DFT-HSE06 run on wurtzite GaN in P63mc, Sr on Ga's site, net spin 2 μB at charge +1 and 1 μB at charge 0 (remark: from an extrapolated curve; such values missed their lab check) finished: E(q = +1, Req of q = 0) − E(q = +1, Req of q = +1) = 0.54 eV, Huang–Rhys factor on the q = +1 potential energy surface, starting from the q = 0 structure = 16
DFT-HSE06 run on baddeleyite-type hafnia, fluorine interstitial defect (F_i), net spin 2 μB at charge +1 and 1 μB at charge 0, in a metastable form at charge 0 (remark: the same atoms are lower as another defect; from an extrapolated curve; such values missed their lab check) finished: E(q = +1, Req of q = 0) − E(q = +1, Req of q = +1) = 1.35 eV, Huang–Rhys factor on the q = +1 potential energy surface, starting from the q = 0 structure = 43
DD-r²SCAN run on diamond-cubic Ge in Fd-3m, interstitial Ti, net spin 2 μB at charge +2 and 3 μB at charge +1 (remark: such values missed their lab check) finished: E(q = +2, Req of q = +1) − E(q = +2, Req of q = +2) = 0.06 eV, Huang–Rhys factor on the q = +2 potential energy surface, starting from the q = +1 structure = 3.9, effective vibrational energy ħΩ of the charge +2 state along the +2/+1 configuration coordinate = 14 meV, E(q = +1, Req of q = +2) − E(q = +1, Req of q = +1) = 0.06 eV, Huang–Rhys factor on the q = +1 potential energy surface, starting from the q = +2 structure = 3.9, effective vibrational energy ħΩ of the charge +1 state along the +2/+1 configuration coordinate = 15 meV
DFT-r2SCAN run on diamond cubic Si in Fd-3m, Pt on Si's site next to Sn on Si's site, net spin 1 μB at charge +1 and 0 μB at charge 0 (remark: the spin is unsure; such values missed their lab check) finished: E(q = +1, Req of q = 0) − E(q = +1, Req of q = +1) = 0.12 eV, Huang–Rhys factor on the q = +1 potential energy surface, starting from the q = 0 structure = 8.6, effective vibrational energy ħΩ of the charge +1 state along the +1/0 configuration coordinate = 14 meV, E(q = 0, Req of q = +1) − E(q = 0, Req of q = 0) = 0.14 eV, Huang–Rhys factor on the q = 0 potential energy surface, starting from the q = +1 structure = 9.0, effective vibrational energy ħΩ of the charge 0 state along the +1/0 configuration coordinate = 15 meV
DD-r²SCAN run on quartz (silicon dioxide) in P3_221, oxygen vacancy defect paired with boron at the silicon position (Vac_O–B_Si), net spin 0 μB at charge +1 and 1 μB at charge 0, in a metastable form at charge +1 (remark: such values missed their lab check) finished: E(q = +1, Req of q = 0) − E(q = +1, Req of q = +1) = 2.37 eV, Huang–Rhys factor on the q = +1 potential energy surface, starting from the q = 0 structure = 60, effective vibrational energy ħΩ of the charge +1 state along the +1/0 configuration coordinate = 36 meV, E(q = 0, Req of q = +1) − E(q = 0, Req of q = 0) = 3.05 eV, Huang–Rhys factor on the q = 0 potential energy surface, starting from the q = +1 structure = 57, effective vibrational energy ħΩ of the charge 0 state along the +1/0 configuration coordinate = 50 meV
DFT-HSE06 run on beta-Si3N4 in P63/m, interstitial H, net spin 0 μB at charge +1 and 1 μB at charge 0, in a metastable form at charge 0 (remark: one charge is never the lowest (negative U); such values missed their lab check) finished: E(q = +1, Req of q = 0) − E(q = +1, Req of q = +1) = 1.81 eV, Huang–Rhys factor on the q = +1 potential energy surface, starting from the q = 0 structure = 29, effective vibrational energy ħΩ of the charge +1 state along the +1/0 configuration coordinate = 58 meV, effective vibrational energy ħΩ of the charge 0 state along the +1/0 configuration coordinate = 50 meV, emission bandwidth at 0 K for hole capture by a center of charge 0 = 0.86 eV
DFT-HSE06 run on 4H-SiC in P63mc, Cl on C's site, on the hexagonal site of C, net spin 0 μB at charge +1 and 1 μB at charge 0 (remark: the spin is unsure; a lower electronic state was found; such values missed their lab check) finished: E(q = +1, Req of q = 0) − E(q = +1, Req of q = +1) = 0.70 eV, Huang–Rhys factor on the q = +1 potential energy surface, starting from the q = 0 structure = 13, effective vibrational energy ħΩ of the charge +1 state along the +1/0 configuration coordinate = 51 meV, E(q = 0, Req of q = +1) − E(q = 0, Req of q = 0) = 0.55 eV, Huang–Rhys factor on the q = 0 potential energy surface, starting from the q = +1 structure = 10, effective vibrational energy ħΩ of the charge 0 state along the +1/0 configuration coordinate = 47 meV
HISS run on zinc-blende SiGe in F-43m, interstitial Si, an ordered alloy, net spin 1 μB at charge +1 and 0 μB at charge 0 (remark: one charge is never the lowest (negative U); such values missed their lab check) finished: E(q = +1, Req of q = 0) − E(q = +1, Req of q = +1) = 0.32 eV, E(q = 0, Req of q = +1) − E(q = 0, Req of q = 0) = 0.39 eV
DFT-HSE06 run on beta-Ga2O3 in C2/m, As on O's site, on the O site with 4 Ga neighbours at a mean 2.01 Å, net spin 0 μB at charge +5 and 1 μB at charge +4 (remark: it has rearranged away from the named sites; the same atoms are lower as another defect; one charge is never the lowest (negative U); an unsure charge correction; from an extrapolated curve; such values missed their lab check) finished: E(q = +4, Req of q = +5) − E(q = +4, Req of q = +4) = 1.74 eV, Huang–Rhys factor on the q = +4 potential energy surface, starting from the q = +5 structure = 52
DD-r²SCAN run on alpha-aluminum oxide in R-3c, sulfur at the oxygen position (S_O), net spin 0 μB at charge +4 and 1 μB at charge +3 (remark: it has rearranged away from the named sites; one charge is never the lowest (negative U); an unsure charge correction; such values missed their lab check) finished: E(q = +4, Req of q = +3) − E(q = +4, Req of q = +4) = 3.06 eV, Huang–Rhys factor on the q = +4 potential energy surface, starting from the q = +3 structure = 49, effective vibrational energy ħΩ of the charge +4 state along the +4/+3 configuration coordinate = 58 meV, E(q = +3, Req of q = +4) − E(q = +3, Req of q = +3) = 2.40 eV, Huang–Rhys factor on the q = +3 potential energy surface, starting from the q = +4 structure = 54, effective vibrational energy ħΩ of the charge +3 state along the +4/+3 configuration coordinate = 40 meV
HISS run on monoclinic IGZO in P2/m, oxygen vacancy defect paired with antisite gallium on the zinc sublattice (Vac_O–Ga_Zn), with its cations ordered, on the O site with 3 In + 1 Zn neighbours at a mean 2.12 Å, net spin 0 μB at charge +3 and 1 μB at charge +2 (remark: one charge is never the lowest (negative U); the pair isn't bound at some charges; such values missed their lab check) finished: E(q = +3, Req of q = +2) − E(q = +3, Req of q = +3) = 1.12 eV, Huang–Rhys factor on the q = +3 potential energy surface, starting from the q = +2 structure = 43, effective vibrational energy ħΩ of the charge +3 state along the +3/+2 configuration coordinate = 22 meV, effective vibrational energy ħΩ of the charge +2 state along the +3/+2 configuration coordinate = 22 meV, emission bandwidth at 0 K for hole capture by a center of charge +2 = 0.46 eV